According to one-shot HSE06 on r2SCAN+rVV10 orbitals and geometries, a free-standing ZrO2 slab (parent phase: tetragonal P42/nmc, orientation: (112), cation layers: 10) (indexed on a 3.6 × 3.6 × 5.2 Å cell, bare) (remark: not checked against measurements; the k-mesh can miss a band edge) has an ionisation energy (mean of both faces) of 7.07 eV, an electron affinity (mean of both faces) of 1.91 eV and a calculated band gap (counting any surface states) of 5.16 eV. According to HSE06 on r2SCAN+rVV10 geometries, a polar o-phase (Pca21) Hf0.5Zr0.5O2 (100) film with 6 layers of metal ions and vacuum on both sides (polar axis c, Hf and Zr in alternate planes, with 2 NH3 taken up on each face per 26 Å² cell) (remark: not checked against measurements; sensitive to the arrangement of H; the k-mesh can miss a band edge) has an ionisation energy (polarization's positive face) of 4.20 eV and an ionisation energy (polarization's negative face) of 4.92 eV. According to HSE06 on r2SCAN+rVV10 geometries, a free-standing (011) film of 8 cation layers cut from monoclinic (P21/c) HfO2 (at -1.5% biaxial strain, bare) (remark: this method missed its lab check; the k-mesh can miss a band edge) has an ionisation energy (from the bulk band edge, mean of both faces) of 7.96 eV. According to r2SCAN+rVV10, a (100)-oriented freestanding β-Ga2O3 (C2/m) film 2 cation layers thick (indexed on a 12.2 × 3.0 × 5.8 Å cell, bare) (remark: not checked against measurements; the k-mesh can miss a band edge) has an ionisation energy (mean of both faces) of 7.36 eV, an electron affinity (mean of both faces) of 4.50 eV and a calculated band gap (counting any surface states) of 2.86 eV. At the r2SCAN+rVV10 level, an isolated slab of 4 cation layers cleaved from bulk rutile TiO2 (P42/mnm) along the (110) plane (2×1 cell, with 1 H2O taken up on each face per 38 Å² cell) (remark: the same calculation in HSE06 missed its lab check; sensitive to the arrangement of H; the k-mesh can miss a band edge) shows an ionisation energy (from the bulk band edge, mean of both faces) of 6.36 eV. At the one-shot HSE06 on r2SCAN+rVV10 orbitals and geometries level, a free-standing (-111) slab of monoclinic (P21/c) HfO2 with 6 cation layers (bare, doped with 1 Ti for Hf per 44 Å² cell, dopants in the middle layers) (remark: not checked against measurements; the k-mesh can miss a band edge) shows an ionisation energy (face with the higher vacuum level) of 7.60 eV, an ionisation energy (face with the lower vacuum level) of 7.50 eV, an electron affinity (face with the higher vacuum level) of 2.96 eV, an electron affinity (face with the lower vacuum level) of 2.86 eV and a calculated band gap (counting any surface states) of 4.64 eV. According to HSE06 on r2SCAN+rVV10 geometries, the 3-cation-layer CeO2(100) slab (fluorite, Fm-3m) in vacuum (bare) (remark: not checked against measurements; the k-mesh can miss a band edge) has an ionisation energy (mean of both faces) of 7.76 eV, an electron affinity (mean of both faces) of 4.47 eV and a calculated band gap (counting any surface states) of 3.29 eV. According to one-shot HSE06 on r2SCAN+rVV10 orbitals and geometries, a free-standing (0001) film of 9 cation layers cut from layered hexagonal (P63/mmc) AlN (indexed on a 3.3 × 3.3 × 4.1 Å cell, bare) (remark: this method missed its lab check; the k-mesh can miss a band edge) has an ionisation energy (from the bulk band edge, mean of both faces) of 5.60 eV. At the one-shot HSE06 on r2SCAN+rVV10 orbitals and geometries level, a free-standing HfO2 slab (parent phase: tetragonal P42/nmc, orientation: (101), cation layers: 6) (indexed on a 3.6 × 3.6 × 5.2 Å cell, bare, doped with 2 Sm for Hf and 1 O vacancy per 45 Å² cell, dopants in the second cation layer) (remark: not checked against measurements; the doped film is only metastable; the k-mesh can miss a band edge; 4f levels left out) shows an ionisation energy (face near the dopants) of 6.60 eV, an ionisation energy (far face) of 7.90 eV, an electron affinity (face near the dopants) of 1.66 eV, an electron affinity (far face) of 2.97 eV and a calculated band gap (counting any surface states) of 4.93 eV. At the one-shot HSE06 on r2SCAN+rVV10 orbitals and geometries level, an isolated slab of 5 cation layers cleaved from bulk rutile GeO2 (P42/mnm) along the (100) plane (bare) (remark: not checked against measurements; the k-mesh can miss a band edge) shows an ionisation energy (mean of both faces) of 9.69 eV, an electron affinity (mean of both faces) of 5.64 eV and a calculated band gap (counting any surface states) of 4.05 eV. At the r2SCAN+rVV10 level, a free-standing θ-Al2O3(001) slab (C2/m) with 6 cation layers (indexed on a 11.8 × 2.9 × 5.6 Å cell, bare) (remark: the same calculation in HSE06 missed its lab check; it may have no barrier to the lower form; only metastable; the k-mesh can miss a band edge) shows an ionisation energy (from the bulk band edge, mean of both faces) of 8.16 eV.